| formula | space group | case | method | result |
|---|---|---|---|---|
| hexagonal Y$_{2}$O$_{2}$S | P6$_{3}$/mmc | - | DFT-r2SCAN | magnetic moment 0.00 μB per atom |
| Hf8Cd2Al2N5 | R3m | - | DFT-r2SCAN | bulk modulus 163 GPa |
| Ni4Pt5 | I4/mmm | (301) surface, slab: large | RPBE | energy of hydrogen adsorption with the revised Perdew–Burke–Ernzerhof (RPBE) functional -0.38 eV; energy of oxygen adsorption with the revised Perdew–Burke–Ernzerhof (RPBE) functional 0.85 eV; RPBE adsorption energy difference E$_{ads}$(H) − E$_{ads}$(O) -1.23 eV |
| tetragonal MnFe$_{3}$Pd$_{4}$ | P4mm | - | DFT-r2SCAN | atomic volume 14.0 Å^3/atom |
| rhombohedral CuF$_{3}$ | R-3c | - | DFT-r2SCAN | magnetic moment 0.00 μB per atom |
| CsLuAu2Sb2 | P63/mmc | - | DFT-PBEsol | bulk modulus 44 GPa |
| orthorhombic Sr$_{3}$AsN | Pnma | - | DFT-HSE06 | theoretical VBM–CBM gap 1.55 eV |
| monoclinic BiVMoO$_{7}$ | P2$_{1}$ | - | r2SCAN+rVV10 | G-modulus 44 GPa; Young's modulus (Y) 104 GPa |
| α-HfW$_{2}$O$_{8}$ | - | - | DFT-HSE06 | formation enthalpy -2.53 eV per atom |
| monoclinic HfNb$_{5}$S$_{8}$ | Pm | He interstitial | DFT-r2SCAN | binding energy of an extra helium atom to the host lattice 0.25 eV; relaxation volume Ω$_{rel}$ of an interstitial helium atom 4.1 Å^3; ΔM$_{tot}$ of the cell on adding one He atom 0.00 μB |
| trigonal La$_{2}$CCl$_{2}$ | P-3m1 | - | r2SCAN+rVV10 | density ρ 4.61 g/cc; cohesive energy (E$_{coh}$) 5.44 eV per atom |
| Y7Cu16TaO32 | C2 | - | r2SCAN+U | formation enthalpy -1.94 eV per atom |